First-principles data

| crystal | space group | system | observed | method | remark | result |
|---|---|---|---|---|---|---|
| CuPN2 | I-42d | -2.4% biaxial strain in the (110) plane, other dimensions held | - | CAM-B3LYP | - | calculated direct band gap 6.907 eV |
| lanthanum aluminum germanide (LaAlGe) | I4₁md | - | - | GGA-PBEsol | - | N(E) within ~0.4 eV of EF 0.306 states/eV per atom |
| AlNaAsH | P6₃mc | at 6 GPa | - | PBEsol+D3(BJ)-ATM | - | lowest optical phonon frequency at Γ (imaginary shown as negative) 85.41 cm⁻¹; ⟨ε∞⟩ 7.101; n∞ (orientational average) 2.665; birefringence n∥ − n⊥ relative to the optic axis -0.407 |
| Mo2Sn3Si | Fmm2 | - | - | rSCAN | - | N(E) within ~0.2 eV of EF 0.383 states/eV per atom |
| ordered Mo₀.₇₅W₀.₂₅O₂ | Pm3̄m | - | - | HSE | - | E_form -1.80 eV per atom |
| AlGaSrS₄ | P4/nbm | - | - | GGA-PBEsol | - | E_form -1.34 eV per atom |
| CuNb | P4/mmm | - | - | GGA-PBEsol | - | Debye temperature (elastic) 354.1 K |
| BaZn2Al | R-3m | - | - | AM05 | - | E_form -0.15 eV per atom |
| CaAgSn3 | I4mm | on the lattice of BaAgSn3 | - | PET-OMat-S (machine-learned potential) | without LO-TO splitting | ω_max(Γ) 150 cm⁻¹ |
| ordered Cd₀.₈₇₅Hg₀.₁₂₅Se | P3m1 | on the lattice of Cd7HgS8 | - | DD-PBE0 | - | calculated energy band gap 1.36 eV |
| IrKS₂ | R3m | +3% uniaxial strain along [0001] | - | HSE | - | calculated energy band gap 2.28 eV |
| Sc2PbHfO6 | R3 | - | - | GGA-PBEsol | - | average electron effective mass 1.06 m₀ |
| CoAsS | Pmn21 | +2.4% shear strain between [010] and [001] | - | OFR2 | - | N(E) within ~0.2 eV of EF 0.056 states/eV per atom; E(ε) − E(0) 3.452 meV atom⁻¹; shear stress τ 3.178 GPa |
| SnGaAlMgAs₄ | I4̄ | at 4 GPa | - | N12 | - | calculated direct band gap 1.131 eV |
| Al₄GaInSb₆ | P3m1 | - | - | GGA-PBEsol | - | bulk modulus B 51 GPa |
| VMo2TaS8 | Pmm2 | - | - | r²SCAN+D3(BJ) | - | N(E) within ~0.4 eV of EF 0.468 states/eV per atom |
| B2 GaCo | Pm3̄m | +3% biaxial strain in the (111) plane, other dimensions held | - | HSE | - | lowest optical phonon frequency at Γ (imaginary shown as negative) 195.6 cm⁻¹ |
| AgTiF₆ | P1̄ | - | - | HSE | - | calculated energy band gap 2.61 eV |
| LaNaTe₂ | P3̄m1 | - | - | PBEsol+D3(BJ)+SOC | - | directional harmonic mean hole mass ⟨1/mh*⟩⁻¹ 0.407 m₀ |
| sulfur (S) | P3₂21 | +3.6% shear strain between [1-100] and [11-20] | - | rVV10 | - | E(ε) − E(0) 0.655 meV atom⁻¹; shear stress τ 0.243 GPa |
| MgCaTe₂ | R3̄m | -3.6% biaxial strain in the (0001) plane | - | TASK | - | calculated energy band gap 2.63 eV |
| Zn₂MgSe₃ | P3̄m1 | - | - | MACE-MPA-0 (machine-learned potential) | - | atomic volume 19.8 Å³ per atom |
| Ba₂SeH₂ | I4/mmm | - | - | PET-OMAD-S (machine-learned potential) | - | E_form -1.10 eV per atom |
| AlIn₂P₂Sb | P3m1 | - | - | r²SCAN | - | lowest optical phonon frequency at Γ (imaginary shown as negative) 40.62 cm⁻¹ |
| VHfTi₂Ge₂ | P4̄m2 | - | - | GGA-PBEsol | - | lowest optical phonon frequency at Γ (imaginary shown as negative) 110.4 cm⁻¹ |
| BeCa₃N₂O | P4/mmm | - | - | SevenNet-0 (machine-learned potential) | - | bulk modulus B 86 GPa |
| CdNa₂Cl₄ | Cmmm | on the lattice of Na2CdBr4 | - | r²SCAN | - | lowest optical phonon frequency at Γ (imaginary shown as negative) 58.21 cm⁻¹; ⟨ε∞⟩ 2.411; n∞ (orientational average) 1.553 |
| Ag₄OSe | P4mm | - | - | HSEsol | - | calculated energy band gap 1.77 eV |
| Ti₂NbHfC₄ | Cmmm | - | - | r²SCAN | - | atomic volume 11.1 Å³ per atom |
| BiAgSrBa | F4̄3m | - | - | HISS | doubtful: the gap is so narrow that the bands may be inverted | directional harmonic mean hole mass ⟨1/mh*⟩⁻¹ 0.148 m₀ |
| Ga3AlN3As | Pm | - | - | HSE | - | E_form -0.43 eV per atom |
| ordered GaP₀.₅As₀.₅ | P2₁/m | - | GaP0.5As0.5 (alloy, F-43m): smallest direct gap = 2.04 eV (polycrystal, 1e+17 carriers per cm³, 300 K, electroreflectance) | GW (G0W0@PBEsol) | - | calculated direct band gap 0.913 eV |